Calculated properties

| Crystal | Space group | System | Method | Remark | Result | expt. |
|---|---|---|---|---|---|---|
| Ge7Si5 | Pm, monoclinic | neutral Vac_Ge (site 5 of 7), 24-atom cell | HSE06 | - | theoretical HOMO-LUMO energy gap ΔE_HL 0.000 eV | - |
| SnAlMg14 | P312, trigonal | neutral Vac_Mg (next to 1 Al, 10 Mg and 1 Sn), 48-atom cell, from the pure elements | PET-OMat-S (machine-learned potential) | - | defect formation energy 0.67 eV | - |
| BiAlCa2O6 | P2_1/c, monoclinic | Sb_Bi, 1 in 4 | LDA | - | theoretical max. energy gap near E_F 1.883 eV; theoretical HOMO-LUMO energy gap ΔE_HL 1.883 eV | - |
| Ti5In2Sn | I4/mmm | (100) surface, 6.2 Å film | HISS | doubtful: it includes the strain energy of another functional's geometry | surface energy σ 1.74 J/m² | - |
| tantala (Ta2O5) | Cmmm, orthorhombic | Ce_Ta, 1 in 12 | GGA-PBEsol | - | substitution energy 1.91 eV | - |
| Ni3Sn-type InNi3 | - | Sb_In, 1 in 6 | HSE06 | - | DOS within ~0.4 eV of E_F 0.342 states/eV per atom; spin polarisation in the vicinity of the Fermi level -28.91 %; maximum local spin moment 0.620 Bohr magnetons | - |
| CdCaK2Sb2 | P-4m2, tetragonal | In_Cd, 1 in 4 | PET-OMat-S (machine-learned potential) | - | substitution energy 0.34 eV | - |
| Ni3Fe7(100) slab | C2/m, monoclinic | 18.8 Å film | GGA-PBEsol | - | WF 4.44 eV | - |
| Ru2Y4Mg3(110) slab | P2/m, monoclinic | 10.2 Å film | SG4 | doubtful: it includes the strain energy of another functional's geometry | surface energy σ 1.30 J/m² | - |
| lanthanum sesquiselenide (La2Se3) | P2_1/m, monoclinic | Te_Se (4-fold site), 1 in 24 | r2SCAN+rVV10 | - | substitution energy 0.96 eV | - |
| Sc2Sb | - | slab model of the (101) surface, about 7 Å thick | LDA | - | WF 2.90 eV | - |
| V2Nb3C2N3 | P3m1, trigonal | neutral Va_N (next to 3 Nb and 3 V), 40-atom cell | HSE06 | - | DOS within ~0.4 eV of E_F 0.376 states/eV per atom | - |
| tellurobismuthite (bismuth(III) telluride) | - | freestanding sheet, 1 layer | LDA | - | ionization potential (IP) 5.54 eV | Bi2Te3 (R-3m): ionisation energy = 5.3 eV (photoemission threshold) |
| rock salt strontia | - | Bi_Sr, 1 in 16 | r²SCAN | doubtful | total spin magnetic moment of the cell 0.147 Bohr magnetons; maximum local spin moment 0.005 Bohr magnetons | - |
| AlGaO3 | Cm, monoclinic | Pb_Ga (site 2 of 3), 1 in 9 | HSE06 | - | substitution energy 4.06 eV | - |
| SrSiO3 | P-1 | Ba substituting for Sr (site 3 of 3), 1 in 6 | HSE06 | - | theoretical max. energy gap near E_F 6.219 eV; theoretical HOMO-LUMO energy gap ΔE_HL 6.219 eV | - |